{"compound": "YSc₂N₃", "space_group": "I4/mmm", "method": "HSE06", "theoretical direct band gap [eV]": 1.266}
{"compound": "α-diplatinum silicide", "system": "Siᵢ⁰, Si-rich case, periodic cell with 24 atoms", "method": "PET-OMat-S (machine-learned potential)", "formation enthalpy [eV]": 2.11}
{"compound": "PdNiSi₂", "space_group": "Pmc2₁", "system": "Li_Pd, with 25% lithium", "method": "LDA", "density of states N(E) averaged over approximately EF ± 0.4 eV [states/eV per atom]": 0.284}
{"compound": "ordered Al₀.₅Ga₀.₅Cl₃", "system": "Pb_Ga in a sheet, 1-in-4 replacement", "method": "SevenNet-l3i5 (machine-learned potential)", "substitution energy [eV]": 0.88}
{"compound": "(112̄0)-oriented CaCd₂P₂ surface", "space_group": "P3̄m1", "system": "4.3-Å-thick slab", "method": "r²SCAN", "IP [eV]": 4.80}
{"compound": "WMoSi4", "space_group": "Cmme", "method": "r²SCAN", "density of states N(E) averaged over approximately EF ± 0.4 eV [states/eV per atom]": 0.094}
{"compound": "MnP-type palladium monosilicide", "space_group": "Pnma", "method": "PBEsol", "formation energy per atom [eV per atom]": -0.63, "experiment": "formation enthalpy = -54 kJ/mol"}
{"compound": "ordered Sn₀.₇₅Ge₀.₂₅O₂", "space_group": "Pmmm", "system": "V_O⁰ (site 1 of 4), 24-atom cell, chemical potentials of the pure elements", "method": "PBE", "remark": "doubtful: it includes the strain energy of another functional's geometry", "formation enthalpy [eV]": 3.89}
{"compound": "ordered CeAlGe₀.₅Si₀.₅", "space_group": "Imm2", "method": "PET-OMat-S (machine-learned potential)", "lowest ω_opt(Γ) (< 0 if imaginary) [cm⁻¹]": 76.46}
{"compound": "gamma′-AlCo₃", "method": "PBEsol", "net spin moment [μ_B/atom]": 0.94}
{"compound": "HfTiGeSi3", "space_group": "C2", "system": "(100) surface, 6.5 Å film", "method": "r2SCAN+D3(BJ)-ATM", "theoretical bandgap [eV]": 0.00}
{"compound": "ZrGeO4", "space_group": "I-4m2", "system": "(100) surface, 5.8 Å film", "method": "PBEsol", "EA [eV]": 3.95}